Calculated properties

P6̄m2 WN(101̄2)/Fm3̄m Cu(100) interface
functional: r2SCAN+rVV10
interface separation energy: 4.11 J/m^2
d_min (film–substrate): 2.50 Å
V_CPD: -0.183 eV

Pm3̄m TiTc(110)/P6₃/mmc Lu(0001) interface
functional: r2SCAN+rVV10
interface separation energy: 3.69 J/m^2
d_min (film–substrate): 2.81 Å
V_CPD: 1.05 eV

P6/mmm YGa₂(0001)/Fm3̄m Al(111) interface
functional: r2SCAN+rVV10
interface separation energy: 2.28 J/m^2
d_min (film–substrate): 2.91 Å
V_CPD: -0.535 eV

Nb(110) on a HfC(001) (rock salt structure) substrate
functional: r2SCAN+rVV10
work of interfacial separation per unit area: 3.28 J/m^2
adhesion work (no more than twice the surface energy of the metal): 3.28 J/m^2
Young's contact angle: 71.1 °
interfacial distance: 1.96 Å

P4̄m2 InGaP₂(112) [zincblende (110)]/Fd3̄m Si(100) interface, lattice match 4
functional: r2SCAN+rVV10
interface separation energy: 1.69 J/m^2
d_min (film–substrate): 2.28 Å
interfacial dipole: -0.210 eV

Fm3̄m Pt(111)/P3̄m1 CaZn₂P₂(0001) interface, lattice match 2
functional: r2SCAN+rVV10
remark: this method failed a lab check: work of separation
interface separation energy: 2.04 J/m^2

Pbcn Rh₂O₃(100)/I4̄ Cu₂ZnSnS₄(100) interface
functional: r2SCAN+rVV10
interface separation energy: 1.32 J/m^2
d_min (film–substrate): 1.93 Å
interfacial dipole: -0.0411 eV

Pnma TiSi(001)/P6₃/mmc VP(101̄0) interface
functional: r2SCAN+rVV10
interface separation energy: 2.25 J/m^2
d_min (film–substrate): 2.20 Å
V_CPD: -0.916 eV

RuAl(110) on ZrO2(210) (polar orthorhombic hafnia structure)
functional: r2SCAN+rVV10
remark: this method failed a lab check: a work of adhesion's change between two substrates
work of interfacial separation per unit area: 1.48 J/m^2
adhesion work (no more than twice the surface energy of the metal): 1.48 J/m^2
Young's contact angle: 117 °

Ag(001) on a N-ended Ti₃AlN(001) (antiperovskite structure) substrate
functional: r2SCAN+rVV10
work of interfacial separation per unit area: 1.73 J/m^2
adhesion work (no more than twice the surface energy of the metal): 1.73 J/m^2
Young's contact angle: 70.5 °
interfacial distance: 2.33 Å

Pnnm RuP₂(101)/C2/m Ga₂O₃(100) interface, lattice match 2
functional: r2SCAN+rVV10
interface separation energy: 0.771 J/m^2
d_min (film–substrate): 2.53 Å
interfacial dipole: 0.480 eV

R3̄m Sr₂NBr(0001)/I4̄2d CuGaSe₂(101) interface
functional: r2SCAN+rVV10
interface separation energy: 0.430 J/m^2
d_min (film–substrate): 2.51 Å
interfacial dipole: -0.397 eV

Pnnm OsP₂(101)/Amm2 BaTiO₃(100) interface
functional: r2SCAN+rVV10
interface separation energy: 1.71 J/m^2
d_min (film–substrate): 1.67 Å
interfacial dipole: 0.352 eV

Fm3̄m Al(111)/P6₃/mmc Nb₂AlC(0001) interface
functional: r2SCAN+rVV10
interface separation energy: 4.04 J/m^2
d_min (film–substrate): 2.64 Å
V_CPD: -0.764 eV

R-3 CaSnO3(0001) on Pnna BiNbO4(010)
functional: r2SCAN+rVV10
interface separation energy: 1.59 J/m^2
d_min (film–substrate): 2.17 Å
interfacial dipole: -0.463 eV

Pnnm OsP₂(101)/Pnma SrZrO₃(010) interface
functional: r2SCAN+rVV10
interface separation energy: 1.72 J/m^2
d_min (film–substrate): 1.70 Å
interfacial dipole: 1.62 eV

C2/m SrBi₂O₄(100)/P3₂21 SiO₂(101̄1) interface, lattice match 2
functional: r2SCAN+rVV10
interface separation energy: 0.826 J/m^2
d_min (film–substrate): 1.59 Å
interfacial dipole: -2.57 eV

Fm-3m ScSb(100) on C2/m CuAl(11-2)
functional: r2SCAN+rVV10
interface separation energy: 1.42 J/m^2
d_min (film–substrate): 2.56 Å
V_CPD: -0.128 eV

P63/mmc RhTe(10-10) on Pmmn Cu3Al(100)
functional: r2SCAN+rVV10
interface separation energy: 1.53 J/m^2
d_min (film–substrate): 2.43 Å
V_CPD: -0.115 eV

I4₁md NbAs(101)/P6/mmm TiB₂(0001) interface
functional: r2SCAN+rVV10
interface separation energy: 4.04 J/m^2
d_min (film–substrate): 2.37 Å
V_CPD: -0.414 eV

P6̄m2 NbN(101̄0)/P4̄2₁c Pd₄S(110) interface
functional: r2SCAN+rVV10
interface separation energy: 2.20 J/m^2
d_min (film–substrate): 2.07 Å
V_CPD: 0.804 eV

Fm3̄m Ag(100)/I4̄ InPS₄(100) interface
functional: r2SCAN+rVV10
remark: this method failed a lab check: work of separation
interface separation energy: 0.958 J/m^2

Pnnm RuP2(010) on P2/c Lu2WO6(100)
functional: r2SCAN+rVV10
interface separation energy: 0.831 J/m^2
d_min (film–substrate): 1.59 Å
interfacial dipole: 1.55 eV

P6₃/mmc AuSn(0001)/Fm3̄m PtIn₂(111) interface
functional: r2SCAN+rVV10
interface separation energy: 1.98 J/m^2
d_min (film–substrate): 2.73 Å
V_CPD: 0.0255 eV